{"formula": "Sr3Mg4In4", "sg": "Immm", "case": "(100) surface, ending in Sr3Mg4In4 over Sr3Mg4In4", "xc": "r²SCAN", "perpendicular relaxation of the outermost magnesium atoms away from the slab's central plane [Å]": -0.11}
{"formula": "Sr4MgZn", "sg": "P4/mmm", "case": "(100) surface, ending in half a plane of Sr2Mg over Sr2Zn", "xc": "r²SCAN", "perpendicular relaxation of the outermost strontium atoms away from the slab's central plane [Å]": -0.37, "perpendicular relaxation of the outermost magnesium atoms away from the slab's central plane [Å]": -0.69}
{"formula": "Pd3Pt2Ag", "sg": "P4/mmm", "case": "(101) surface, ending in PdPt over PdAg", "xc": "r²SCAN", "perpendicular relaxation of the outermost palladium atoms away from the slab's central plane [Å]": -0.13, "perpendicular relaxation of the outermost platinum atoms away from the slab's central plane [Å]": -0.24}
{"formula": "cubic AlF3", "case": "(110) face, terminated by a half-occupied layer of F, with AlF beneath", "xc": "r²SCAN", "perpendicular relaxation of the outermost fluorine atoms away from the slab's central plane [Å]": 0.20}
{"formula": "tetragonal Ta2La3N5Se2", "sg": "I4/mmm, no. 139", "case": "(103) face, terminated by a half-occupied layer of La, with Se beneath", "xc": "r²SCAN", "perpendicular relaxation of the outermost lanthanum atoms away from the slab's central plane [Å]": -0.41}
{"formula": "monoclinic MoNb9O25", "sg": "C2, no. 5", "case": "(100) face, terminated by a half-occupied layer of O, with NbO beneath", "xc": "r²SCAN+U", "perpendicular relaxation of the outermost oxygen atoms away from the slab's central plane [Å]": -0.27}
{"formula": "K2ZnCl4", "sg": "Pna21", "case": "(010) surface, ending in K over 2 Cl", "xc": "r²SCAN+rVV10", "perpendicular relaxation of the outermost potassium atoms away from the slab's central plane [Å]": -0.20}
{"formula": "orthorhombic ZnPdSc", "sg": "Cmcm, no. 63", "case": "(130) face, Pd-terminated, with Sc beneath", "xc": "r²SCAN", "perpendicular relaxation of the outermost palladium atoms away from the slab's central plane [Å]": -0.22}
{"formula": "tetragonal LaB2C2", "sg": "P4/mbm, no. 127", "case": "(101) face, terminated by a half-occupied layer of La, with BC beneath", "xc": "r²SCAN", "perpendicular relaxation of the outermost lanthanum atoms away from the slab's central plane [Å]": -0.14}
{"formula": "tetragonal Ta", "sg": "P42/mnm, no. 136", "case": "(100) face, Ta-terminated, with 2 Ta beneath", "xc": "r²SCAN", "perpendicular relaxation of the outermost tantalum atoms away from the slab's central plane [Å]": -0.14}
{"formula": "orthorhombic ZnNi2Tb2", "sg": "Immm, no. 71", "case": "(001) face, Tb-terminated, with Ni2Zn beneath", "xc": "r²SCAN", "perpendicular relaxation of the outermost terbium atoms away from the slab's central plane [Å]": -0.16}
{"formula": "orthorhombic CdLiCsP2O7", "sg": "Pmc21, no. 26", "case": "(210) face, terminated by a half-occupied layer of O, with a half-occupied layer of Cs2Li4O4, a half-occupied layer of O and O beneath", "xc": "r²SCAN", "perpendicular relaxation of the outermost oxygen atoms away from the slab's central plane [Å]": 0.05}
{"formula": "DyPt2Ge2", "sg": "P4/nmm", "case": "(100) surface, ending in DyPt2Ge2 over DyPt2Ge2", "xc": "r²SCAN", "perpendicular relaxation of the outermost dysprosium atoms away from the slab's central plane [Å]": -0.37}
{"formula": "simple cubic BiBaO3", "case": "(110) face, terminated by a half-occupied layer of O, with BaBiO beneath", "xc": "r²SCAN", "perpendicular relaxation of the outermost oxygen atoms away from the slab's central plane [Å]": -0.71}
{"formula": "HoCd2", "sg": "P6/mmm", "case": "(10-11) surface, ending in Cd over Ho", "xc": "r²SCAN", "perpendicular relaxation of the outermost cadmium atoms away from the slab's central plane [Å]": -0.18}
{"formula": "monoclinic ZrAg2Te3", "sg": "C2/m, no. 12", "case": "(20-1) face, Te-terminated, with Te and Zr beneath", "xc": "r²SCAN+rVV10", "perpendicular relaxation of the outermost tellurium atoms away from the slab's central plane [Å]": -0.04}
{"formula": "tetragonal Pd8Co", "sg": "I4/mmm, no. 139", "case": "(301) face, Pd8Co-terminated, with Pd8Co beneath", "xc": "r²SCAN", "perpendicular relaxation of the outermost palladium atoms away from the slab's central plane [Å]": -0.01, "perpendicular relaxation of the outermost cobalt atoms away from the slab's central plane [Å]": -0.16}
{"formula": "wolframite-type NbFeO4", "case": "(011) face, O-terminated, with Fe beneath", "xc": "r²SCAN+U", "perpendicular relaxation of the outermost oxygen atoms away from the slab's central plane [Å]": -0.05}
{"formula": "trigonal TiK2F6", "sg": "P-3m1, no. 164", "case": "(0001) face, K-terminated, with 3 F beneath", "xc": "r²SCAN", "perpendicular relaxation of the outermost potassium atoms away from the slab's central plane [Å]": -0.23}
{"formula": "LaRhAl6", "sg": "P4/mmm", "case": "(102) surface, ending in Al over 2 Al", "xc": "r²SCAN", "perpendicular relaxation of the outermost aluminum atoms away from the slab's central plane [Å]": -0.53}
{"formula": "orthorhombic ZnNi3La3", "sg": "Cmcm, no. 63", "case": "(100) face, ZnNi3La3-terminated, with ZnNi3La3 beneath", "xc": "r²SCAN", "perpendicular relaxation of the outermost lanthanum atoms away from the slab's central plane [Å]": 0.16, "perpendicular relaxation of the outermost nickel atoms away from the slab's central plane [Å]": -0.34, "perpendicular relaxation of the outermost zinc atoms away from the slab's central plane [Å]": -0.12}
{"formula": "orthorhombic Ni2SrSi2", "sg": "Cmcm, no. 63", "case": "(112) face, Si-terminated, with Sr beneath", "xc": "r²SCAN", "perpendicular relaxation of the outermost silicon atoms away from the slab's central plane [Å]": -0.12}
{"formula": "orthorhombic MnTiSi2", "sg": "Pbam, no. 55", "case": "(010) face, terminated by a half-occupied layer of Mn, with 2 Ti beneath", "xc": "r²SCAN", "perpendicular relaxation of the outermost manganese atoms away from the slab's central plane [Å]": 0.06}
{"formula": "rhombohedral SrBa2TeO6", "sg": "R-3, no. 148", "case": "(0001) face, terminated by a half-occupied layer of Sr, with Ba beneath", "xc": "r²SCAN", "perpendicular relaxation of the outermost strontium atoms away from the slab's central plane [Å]": -0.16}
{"formula": "rock-salt LaTe", "sg": "Fm-3m", "case": "(111) surface, ending in half a plane of La over Te", "xc": "r²SCAN+rVV10", "perpendicular relaxation of the outermost lanthanum atoms away from the slab's central plane [Å]": -0.46}
{"formula": "monoclinic Y4C7", "sg": "P21/c, no. 14", "case": "(100) face, C-terminated, with C (out of YC), Y (out of YC), C, 2 Y, C, C (out of YC), Y (out of YC) and 2 C beneath", "xc": "r²SCAN", "perpendicular relaxation of the outermost carbon atoms away from the slab's central plane [Å]": -0.25}
{"formula": "orthorhombic Sn2CuPr", "sg": "Cmcm, no. 63", "case": "(131) face, Cu-terminated, with Sn beneath", "xc": "r²SCAN", "perpendicular relaxation of the outermost copper atoms away from the slab's central plane [Å]": -0.53}
{"formula": "BiVO4", "sg": "Pbcn", "case": "(010) surface, ending in 2 O over Bi", "xc": "r²SCAN", "perpendicular relaxation of the outermost oxygen atoms away from the slab's central plane [Å]": -0.02}
{"formula": "monoclinic TaAs2", "sg": "C2/m, no. 12", "case": "(10-1) face, As-terminated, with As and Ta beneath", "xc": "r²SCAN", "perpendicular relaxation of the outermost arsenic atoms away from the slab's central plane [Å]": -0.07}
{"formula": "stannite CuZn2InS4", "sg": "I-42m", "case": "(001) surface, ending in half a plane of Zn over 2 S", "xc": "r²SCAN", "perpendicular relaxation of the outermost zinc atoms away from the slab's central plane [Å]": -1.07}
{"formula": "triclinic Al2MgCa2Si3O12", "sg": "P-1, no. 2", "case": "(100) face, terminated by 2 O (out of Si2O4), with Si2O2 (out of Si2O4) and O beneath", "xc": "r²SCAN", "perpendicular relaxation of the outermost oxygen atoms away from the slab's central plane [Å]": -0.39}
{"formula": "YCrSeO6", "sg": "P-31c", "case": "(10-12) surface, ending in O over 2 O, O, CrSe and 2 O", "xc": "r²SCAN+U", "perpendicular relaxation of the outermost oxygen atoms away from the slab's central plane [Å]": -0.01}